Simulation summary

Formula	Space group	Case	Theory	Remark	Result	measured
NiZnN2Cl2	Amm2	P = 6 GPa	r2SCAN+rVV10	doubtful: the average over energy may be far from the value at the Fermi level itself, and can even change the other way	average DOS within approximately ±0.2 eV of the Fermi level 0.373 states/eV per atom	-
ScTaO4	I-4m2	+1.5% uniaxial strain along [100]	PBEsol	-	directionally averaged hole effective mass (harmonic mean) 1.761 m₀; strain energy 2.772 meV atom⁻¹; applied uniaxial stress (σ > 0 for tension) 4.662 GPa	-
CdZnSe2	Cm	-	PBEsol	-	electron effective mass m* 0.07 m₀	-
AlSb	-	-	PBEsol	doubtful	electron effective mass m* 0.16 m₀	electron mass = 0.4 m_e (zincblende)
Rb2PtH6	Fm-3m	-	HSE06@PBE	-	theoretical Eg^dir 5.014 eV	-
InGa2N2Bi	P3m1	-	PET-OMAD-S (machine-learned potential)	-	elastic constant C11 149.8 GPa; elastic constant C12 62.85 GPa; elastic constant C13 30.78 GPa; elastic constant C33 122.2 GPa; elastic constant C44 -6.65 GPa	-
Ga3PAs2	Pmm2	-	WC	-	energy relative to the Pmn21 ordering 0.391 meV atom⁻¹	-
IrCo3Si4	Pm	-	PET-OMat-S (machine-learned potential)	-	lowest zone-center optical phonon frequency (negative if imaginary) 132.1 1/cm	-
Zr3Se4Te2	P-3m1	-	rev-vdW-DF2	-	formation energy from the elements -1.23 eV/atom	-
matlockite-type CaFI	-	-	HSE06	-	theoretical electronic band gap 5.32 eV	-
isoferroplatinum (Pt3Fe)	-	-	WC	-	total magnetic moment per atom 1.06 μ_B/atom	Pt3Fe (disordered, Fm-3m): saturation moment per atom = 1 μB (disordered by plastic deformation, 24.9 at.% Fe)
SnPtTe4	C2/m	-	PBE+D3(BJ)	-	N(EF) 0.423 states/eV per atom	-
rock-salt TiN	Fm-3m	-3% uniaxial strain along [001]	PBEsol	-	lowest zone-center optical phonon frequency (negative if imaginary) 517.6 1/cm	-
PtCo3SnS2	R-3m	+0.8% strain applied along the [0001] axis	PET-OMat-S (machine-learned potential)	-	strain energy 0.437 meV atom⁻¹; applied uniaxial stress (σ > 0 for tension) 1.187 GPa	-
BaSi	Cmcm	-	PBEsol	-	longest Ba–neighbour distance in the first coordination sphere 4.144 Å	-
OsNi2Si	Fm-3m	-	PBEsol	without LO-TO splitting	highest phonon wavenumber at q = 0 (without LO–TO splitting) 226 1/cm	-
SiGeO4	I41md	-	PBEsol	-	atomic volume 8.6 A^3/atom	-
NaKClI	R3m	P = 2 GPa	PBEsol	-	theoretical Eg^dir 3.547 eV	-
In4P2AsSb	Amm2	-	GFN1-xTB (tight binding)	-	atomic volume 28.6 A^3/atom	-
Al2Mo	P-3m1	-	optB88-vdW	-	average DOS within approximately ±0.2 eV of the Fermi level 0.557 states/eV per atom; mean Fermi velocity ⟨vF⟩ 4.352 10⁵ m/s	-
Al4PSbAs2	I-4	+1.6% (110) biaxial strain	MACE-MPA-0 (machine-learned potential)	-	atomic volume 24.4 A^3/atom	-
cubic perovskite PbZrO3	-	-	RPBE	-	lowest zone-center optical phonon frequency (negative if imaginary) -111.1 1/cm	-
NaAgLu2O4	I-4m2	-	rSCAN	doubtful: it includes the strain energy of another functional's geometry	formation energy from the elements -2.68 eV/atom	-
W3MoTeSe7	Pm	-1.5% (001) biaxial strain	PBE+D3(BJ)	-	strain energy 6.486 meV atom⁻¹; ⟨σ∥⟩ (tension positive) -3.314 GPa	-